Computed values

The (010) surface of BaScAuTe3 [P21/m] (13.0 Å film) was studied in DFT-HSE06, where its E_surf equals 0.4 J/m2.

Within MS-B86bl, the (10-11) surface of Y2C electride [R-3m] (6.1 Å film) (remark: doubtful: it includes the strain energy of another functional's geometry) is found to have an E_surf of 1.2 J/m2.

Within DFT-r2SCAN, the (11-20) surface of PbRuTeO6 [P312] (7.9 Å film) (remark: doubtful: it includes the strain energy of another functional's geometry) is found to have an E_surf of 0.8 J/m2.

Within r²SCAN+D3(BJ)+SOC, the (110) surface of cubic Cs2NaAlF6 [Fm-3m] (6.1 Å film) (remark: doubtful: it includes the strain energy of another functional's geometry) is found to have an E_surf of 0.5 J/m2.